Calculated properties

Ba₂Cd₂P₂O in I4/mmm, on the lattice of Ba2Sr2P2O by GAM => computed VBM–CBM gap 0.00 eV
BSi2Sb in I-42d by r²SCAN => ΔEf 0.13 eV per atom
MgZn₄SeTe₄ in Imm2 by TPSS => directional harmonic mean hole mass ⟨1/mh*⟩⁻¹ 0.271 m_0
Ti₂ZnSn in P4/mmm, on the lattice of Ti2ZnAl by r²SCAN => in-plane ρ0 × λ (⊥ c) 8.722 10⁻¹⁶ Ω m², ρλ along the c-axis 20.13 10⁻¹⁶ Ω m²
Mg₂CdSc₆Zn₃ in Cmmm by GGA-PBEsol => DOS near EF (about ±0.4 eV) 0.918 states/eV per atom, G_VRH 35.35 GPa, aggregate Young's modulus Y (VRH) 90.26 GPa, highest zone-center phonon frequency of the computed cell 263.1 1/cm, mixing energy relative to MgSc₂Zn and CdSc₂Zn in the P4/mmm structure -1.848 meV per atom, Poisson's ratio (Voigt–Reuss–Hill average) 0.277
MgHg₂Zn₃Te₆ in P3m1, -2.4% uniaxial strain along [0001] by PET-OMAD-S+D3(BJ) (machine-learned potential) => atomic volume 29.6 Å³/atom
FrTl₂NbS₄ in I4̄2m by mBEEF => ΔEf -0.97 eV per atom
Ti₂PtNiGe₂ in R3m, +2% uniaxial strain along [0001], other dimensions held by r²SCAN => avg. NN distance rNN 2.479 angstrom, shortest center-to-vertex distance in the Ni coordination polyhedron 2.446 angstrom, maximum first-shell bond length around nickel 2.497 angstrom
Sr₂SiO₄ in P2₁/m, at 4 GPa by DD-PBE0+SOC => computed VBM–CBM gap 8.15 eV
CdN₆ in C2, +1.2% uniaxial strain along [100] by GGA-PBEsol => lowest Γ-point phonon frequency excluding acoustic modes (imaginary reported as negative) 50.09 1/cm, mean clamped-ion dielectric constant 3.463, mean long-wavelength refractive index 1.861
ordered Zn₀.₅Cd₀.₅At₂ in P222₁ by DD-RSH-CAM => computed VBM–CBM gap 3.20 eV
Y₂Ni₂Te in P6̄m2 by GGA-PBEsol (remark: doubtful: two programs disagree under PBEsol) => Drude plasma frequency for light polarized along c 2.327 eV
MgCd₂O₃ in P3̄m1, -0.75% biaxial strain in the (0001) plane by r²SCAN => lowest Γ-point phonon frequency excluding acoustic modes (imaginary reported as negative) 98.54 1/cm, Tr(κL)/3 at 300 K 6.852 W/mK, κL perpendicular to c at 300 K 7.019 W/mK, phonon thermal conductivity along the c-axis at 300 K 6.517 W/mK, average lattice thermal conductivity of the isotopically pure crystal at 300 K 6.987 W/mK
ZrIr₂Pd in P4/mmm by PET-OMat-S (machine-learned potential) => atomic volume 15.9 Å³/atom
MgSnZn₂O₄ in Pmm2 by r²SCAN+rVV10 => computed minimum vertical band gap 1.758 eV
Zr₂Ta₃Ir in R3̄m by optB88-vdW (remark: doubtful: it includes the strain energy of another functional's geometry) => ΔEf -0.38 eV per atom